[optB88-vdW//rev-vdW-DF2] the reaction Rh(MeCp)(chd)* → Rh(MeCp)* + chd* on Rh(211), chd: 1,3-cyclohexadiene (remark: the same calculation in rev-vdW-DF2 missed its lab check; an adsorbate's ring lies on the surface, and has nearly left its metal; DFT didn't follow the whole path): reaction barrier measured from the adsorbed reactant = 0.06 eV
[r2SCAN+rVV10//rev-vdW-DF2] the reaction MoO2Br2* → MoO2Br* + Br* on Si-terminated Mo3Si(110) precovered with 17.7 Mo per nm², 1.35 nm² cell (remark: the same calculation in rev-vdW-DF2 missed its lab check on clean surfaces' barriers; it may split as it lands): reaction barrier measured from the adsorbed reactant = 0.06 eV
[RPBE//rev-vdW-DF2] the reaction MoO2I2* → MoOI2* + O* on Mo(321) precovered with 5.4 Si per nm², 1.11 nm² cell (remark: it may split as it lands): reaction barrier measured from the adsorbed reactant = 0.38 eV
[r2SCAN+rVV10//rev-vdW-DF2] reaction IrCp(CO)2* → Ir(cyclo[CCHCHCHCH])(CO)2* + H* on Ir(211) precovered with 7.7 O per nm², A = 1.82 nm² (remark: the same calculation in rev-vdW-DF2 missed its lab check on clean surfaces' barriers; an adsorbed state may be short-lived; further bonds break past the saddle): reaction barrier measured from the adsorbed reactant = 0.56 eV
[RPBE//rev-vdW-DF2] PF* dissociation to F* and P* on the Al-terminated Ni₂Al₃(101̄1) surface: reaction barrier measured from the adsorbed reactant = 0.46 eV
[r2SCAN+rVV10//rev-vdW-DF2] the reaction Ni(CH2CHCH2)(Cp)* → Ni(CH2CHCH2)* + (Cp)* on Ni-terminated δ-Ni2Si(100) (axes b < a < c) precovered with 2.9 N(CH3)2 per nm², 1.05 nm² cell (remark: the same calculation in rev-vdW-DF2 missed its lab check on clean surfaces' barriers; the layer rearranges into a higher form than its reference, and a lower one may exist; an adsorbate's ring lies on the surface, and has nearly left its metal; the barrier may be too high, as the path starts above the reactants' lowest state): reaction barrier measured from the adsorbed reactant = 1.02 eV
[r2SCAN+rVV10//rev-vdW-DF2] cleavage of N₂H₄* into NH₂NH* and H* on the (101̄5) face of ruthenium predosed with 2.4 Me-amd per square nanometre, 1.69 nm² cell, Me-amd: N,N'-dimethylacetamidinate (remark: the same calculation in rev-vdW-DF2 missed its lab check on clean surfaces' barriers; the barrier may be too high, as the path starts above the reactants' lowest state): reaction barrier measured from the adsorbed reactant = 0.86 eV, E_a,rev (from separately adsorbed products) = 1.34 eV
[rev-vdW-DF2] reaction Al(CH3CH(CH2)CH3)2(Cp)* → Al(CH3CH(CH2)CH3)(Cp)* + CH3CH(CH2)CH3* on Al-terminated D023-ZrAl3(110) (remark: this method missed its lab check): reaction barrier measured from the adsorbed reactant = 0.11 eV, E_TS relative to the gas-phase reactant = -1.26 eV
[RPBE//rev-vdW-DF2] Mo(CO)₆* splitting into Mo(CO)₅* and CO* on the (112) facet of tetragonal MoSi₂, Si-terminated, with 19.4 Mo per nm² preadsorbed, A = 1.65 nm² (remark: an adsorbed state may be short-lived; only an estimate, as no saddle converged): reaction barrier measured from the adsorbed reactant = 0.14 eV
[RPBE//rev-vdW-DF2] formation of Al(CH₃)₂* and H* from AlH(CH₃)₂* on the Al/Rh-terminated RhAl(110) slab with CH₂CHCH₂ preadsorbed at a surface density of 3.0 nm⁻², A = 1.01 nm²: reaction barrier measured from the adsorbed reactant = 0.14 eV, E_a,rev (from separately adsorbed products) = 0.32 eV, E_TS relative to the gas-phase reactant = -1.10 eV
[RPBE//rev-vdW-DF2] the reaction Hf(cyclo[CCHCHCHCH])Cp(NH)Cl* → Hf(cyclo[CCHCHCHCH])CpCl* + NH* on Hf/N-terminated HfN(100): reaction barrier measured from the adsorbed reactant = 1.89 eV
[r2SCAN+rVV10//rev-vdW-DF2] SiHCl₃* dissociation to SiHCl₂* + Cl* on the Ru/Si termination of CsCl-type RuSi(110), O-precovered at 12.3 nm⁻², A = 0.97 nm² (remark: the same calculation in rev-vdW-DF2 missed its lab check on clean surfaces' barriers; the surface itself rearranges; the layer rearranges into a lower form than its reference; the layer has a lower arrangement that the search missed; the barrier may be too high, as the path starts above the reactants' lowest state; counts from the reactant's rearranged layer; the top may be too high, as its layer is in a higher form than the reactant's; the search may have missed a lower arrangement of the layer; may include a further rebuilding of the surface): reaction barrier measured from the adsorbed reactant = 3.15 eV